Cu2RuTa (#139) | r²SCAN+SOC | density of states within about 0.2 eV of the Fermi energy 0.393 states/eV per atom | Fermi velocity averaged over the Fermi surface 4.278 10⁵ m/s
Fe5Co3 (I4/mmm) | HISS | density of states within about 0.2 eV of the Fermi energy 0.232 states/eV per atom | spin polarization around the Fermi energy -14.90 % | largest on-site spin moment 3.197 μ_B
ZnCuBa2 (#38) | DFT-LDA | density of states within about 0.2 eV of the Fermi energy 0.741 states/eV per atom | Fermi velocity averaged over the Fermi surface 3.871 10⁵ m/s
AgW5(010) surface (#65), 13.9 Å thick layer | DFT (PBEsol) | density of states within about 0.2 eV of the Fermi energy 1.001 states/eV per atom
ZnCuIrSr(11-20) surface (#160), 10.7 Å thick layer | DFT-LDA | density of states within about 0.2 eV of the Fermi energy 0.439 states/eV per atom
RuRh2Pd (R-3m), (11-20) surface, 9.4 Å film | HSE06 hybrid DFT | density of states within about 0.2 eV of the Fermi energy 0.871 states/eV per atom
IrUSi3(100) surface (#107), 8.2 Å thick layer | DFT (PBEsol) | density of states within about 0.2 eV of the Fermi energy 1.502 states/eV per atom | spin polarization around the Fermi energy 75.48 % | largest on-site spin moment 2.060 μ_B
Fe2Pd5 (C2/c), (001) surface, 10.5 Å film | HISS | density of states within about 0.2 eV of the Fermi energy 0.246 states/eV per atom | spin polarization around the Fermi energy -22.62 %
AuBi2Sb (R-3m), (10-10) surface, 11.2 Å film | DFT (PBEsol) | density of states within about 0.2 eV of the Fermi energy 0.501 states/eV per atom
Zr4CoPt (I422), (100) surface, 6.5 Å film | DFT (PBEsol) | density of states within about 0.2 eV of the Fermi energy 1.176 states/eV per atom
Ga3IrMg3Ge2(10-10) surface (#189), 5.9 Å thick layer | MGGAC | density of states within about 0.2 eV of the Fermi energy 0.291 states/eV per atom
ZrAl2Si (I4/mmm), (100) surface, 5.7 Å film | HSE06 hybrid DFT (remark: doubtful) | density of states within about 0.2 eV of the Fermi energy 0.355 states/eV per atom
Cu2Hf(10-11) surface (#191), 11.2 Å thick layer | HSE06 hybrid DFT | density of states within about 0.2 eV of the Fermi energy 0.522 states/eV per atom
PtGe2(110) surface (#225), 10.6 Å thick layer | DFT (PBEsol) | density of states within about 0.2 eV of the Fermi energy 0.381 states/eV per atom
Co3Rh2Ru2 (#160) | DFT (PBEsol) | density of states within about 0.2 eV of the Fermi energy 1.206 states/eV per atom | spin polarization around the Fermi energy -24.23 % | largest on-site spin moment 1.815 μ_B
RhTi2S4(001) surface (#12), 10.4 Å thick layer | r²SCAN-L | density of states within about 0.2 eV of the Fermi energy 0.562 states/eV per atom
Pd2Ti3 (#123) | r²SCAN+rVV10 | density of states within about 0.2 eV of the Fermi energy 0.983 states/eV per atom | spin polarization around the Fermi energy 9.98 % | largest on-site spin moment 0.727 μ_B
Y4SiSe3 (I4/mmm), (100) surface, 5.7 Å film | SG4 (remark: doubtful) | density of states within about 0.2 eV of the Fermi energy 0.400 states/eV per atom
Cu3Zn (P63/mmc) | r2SCAN meta-GGA | density of states within about 0.2 eV of the Fermi energy 0.254 states/eV per atom
BiIn2Te(001) surface (#63), 6.1 Å thick layer | HSE06 hybrid DFT (remark: doubtful) | density of states within about 0.2 eV of the Fermi energy 0.266 states/eV per atom
TaSiP, slab cut parallel to the (100) plane, about 8 Å thick, orientation given in the ordered crystal's axes, with vanadium in place of the outermost tantalum | r2SCAN meta-GGA | density of states within about 0.2 eV of the Fermi energy 0.382 states/eV per atom | spin polarization around the Fermi energy -14.29 % | largest on-site spin moment 1.245 μ_B
CoHfSi3(100) surface (#65), 7.6 Å thick layer | vdW-DF-cx | density of states within about 0.2 eV of the Fermi energy 0.610 states/eV per atom
Al4Fe3Mn2, slab cut parallel to the (10-10) plane, about 14 Å thick, orientation given in the ordered crystal's axes, with indium in place of the outermost aluminum | optB88-vdW | density of states within about 0.2 eV of the Fermi energy 0.883 states/eV per atom | spin polarization around the Fermi energy -28.04 % | largest on-site spin moment 3.290 μ_B
Au3Pd2La2(001) surface (#12), 6.7 Å thick layer | r2SCAN meta-GGA (remark: doubtful) | density of states within about 0.2 eV of the Fermi energy 0.771 states/eV per atom
Ga3NiY3Si2(10-10) surface (#189), 11.8 Å thick layer | DFT-LDA | density of states within about 0.2 eV of the Fermi energy 0.375 states/eV per atom
GaZnPdRh, slab cut parallel to the (110) plane, around 8 Å in thickness | DFT (PBEsol) (remark: doubtful) | density of states within about 0.2 eV of the Fermi energy 0.381 states/eV per atom
CuAg4(001) surface (#15), 6.9 Å thick layer | r²SCAN+rVV10 | density of states within about 0.2 eV of the Fermi energy 0.310 states/eV per atom
W2C, (11-20) film, about 10 Å thick, with Mo for the outermost W | optB88-vdW | density of states within about 0.2 eV of the Fermi energy 0.637 states/eV per atom
HgSn5Se6(010) surface (#12), 18.8 Å thick layer | DFT (PBEsol) | density of states within about 0.2 eV of the Fermi energy 0.240 states/eV per atom
HfWN (P3m1) | HSE06 hybrid DFT | density of states within about 0.2 eV of the Fermi energy 0.252 states/eV per atom | Fermi velocity averaged over the Fermi surface 7.593 10⁵ m/s
Ir3V(0001) surface (#194), 8.6 Å thick layer | HSE12s | density of states within about 0.2 eV of the Fermi energy 0.511 states/eV per atom
LaPd2Ga (R-3m) | HISS | density of states within about 0.2 eV of the Fermi energy 0.427 states/eV per atom | Fermi velocity averaged over the Fermi surface 6.696 10⁵ m/s